Crystal	Symmetry	Case	Theory	Remark	Result	lab value
TaNb$_5$As$_2$P$_4$	P1	-	PET-MAD-S 1.6 (machine-learned potential)	-	compression modulus 166 GPa	-
Na$_3$GaP$_2$O$_8$	C2/m	-	r2SCAN	-	E$_f$ -2.39 eV/atom	-
ScAgSn	P-6m2	-	optB88-vdW	-	DOS within ~0.2 eV of E$_F$ 0.586 states/eV per atom; average electron speed at the Fermi level 4.388 10⁵ m/s	-
Cs$_2$SrMnI$_6$	Fm-3m	-	MACE-MPA-0 (machine-learned potential)	-	compression modulus 19 GPa	-
TeSe2	C2/m	-	r2SCAN+D3(BJ)	-	a-axis lattice constant 8.017 Å; unit-cell parameter b 3.944 Å; c 5.343 Å; density ρ 5.618 g/cm^3; average nearest-neighbour interatomic distance 2.546 Å; Te–neighbour distance averaged over the 4 closest atoms 2.841 Å	-
CaBi$_2$SnO$_6$	R3	uniaxially strained by +1% along [11-20]	MACE-MPA-0 (machine-learned potential)	-	elastic strain energy 0.186 meV atom⁻¹; uniaxial tensile stress (negative in compression) 0.400 GPa	-
CuAu-ordered Ga$_{0.5}$Al$_{0.5}$N	-	-	PBEsol	-	relative energy E$_{rel}$ (reference: R3m structure) -2.82 meV atom⁻¹	-
MgCdGe2P3As	P1	+4.5% uniaxial strain along [010]	PBEsol	-	volume 22.9 A^3/atom	-
ordered AuGa$_{0.25}$Al$_{0.75}$	P4/mmm	at the lattice parameters of Rh$_4$GaAl$_3$	r2SCAN	-	average nearest-neighbour interatomic distance 2.576 Å; avg. NN distance at the Au site (8 neighbors) 2.584 Å	-
dolomite-type BaB$_2$SnO$_6$	-	-1.5% biaxial strain parallel to (0001), zero out-of-plane strain	r2SCAN	without LO-TO splitting	ω$_{max}$(Γ) 1270 cm^-1	-
AuAs	P-3m1	at the lattice parameters of PtAs	r2SCAN	-	DOS within ~0.2 eV of E$_F$ 0.368 states/eV per atom; average electron speed at the Fermi level 8.598 10⁵ m/s; direction-averaged ω$_p$ 6.946 eV; in-plane Drude plasma frequency 7.269 eV; intraband plasma energy for polarisation parallel to the c axis 6.252 eV; direction-averaged resistivity scaling figure of merit (ρ$_{0λ}$) 11.06 10⁻¹⁶ Ω m²	-
FrCsAt$_2$	P4/mmm	-	PET-MAD-S 1.6 (machine-learned potential)	-	min. optical phonon freq. at Γ (imag. as negative) 26.06 cm^-1	-
HfPdGa	P-6m2	-	HSE06	-	calculated E$_g$ 0.00 eV	-
InAl$_5$P$_6$	C222	-	PET-OMat-S+D3(BJ) (machine-learned potential)	without LO-TO splitting	ω$_{max}$(Γ) 451 cm^-1	-
face-centered cubic gold	-	uniaxially strained by +3% along [110]	AM05	-	DOS within ~0.2 eV of E$_F$ 0.283 states/eV per atom; average electron speed at the Fermi level 13.42 10⁵ m/s; direction-averaged ω$_p$ 8.956 eV; direction-averaged resistivity scaling figure of merit (ρ$_{0λ}$) 8.351 10⁻¹⁶ Ω m²; uniaxial tensile stress (negative in compression) 2.341 GPa	unstrained Au (Fm-3m): plasma energy 9.06 eV (Drude fit to measured dielectric function)
Ba$_2$SrAg	P4mm	at the lattice parameters of Ba$_2$SrZn	r2SCAN	-	DOS within ~0.2 eV of E$_F$ 0.996 states/eV per atom; average electron speed at the Fermi level 3.187 10⁵ m/s; direction-averaged ω$_p$ 2.610 eV; in-plane Drude plasma frequency 2.441 eV; intraband plasma energy for polarisation parallel to the c axis 2.917 eV; direction-averaged resistivity scaling figure of merit (ρ$_{0λ}$) 26.21 10⁻¹⁶ Ω m²	-